Computed values

Q: What does Boltzmann equation in the hybrid HSE06 give for calcium dichromate (#4) (temperature: 300)?
A: The mean relative phonon linewidth at 300 K (BTE, HSE06) is 32.15 %.

Q: What does HSE give for SnSi (F-43m)?
A: The HSE06 maximum zone-center phonon frequency without the non-analytical term correction is 356 cm^-1, the IR intensity of the strongest mode (HSE06) is 101 km/mol per formula unit, the HSE06 total integrated infrared absorption intensity per unit volume is 1.87 km/mol per Å³, the fraction of the total IR intensity in the strongest line (HSE06) is 100 % and the HSE06 frequency of the most intense IR mode is 356 cm^-1.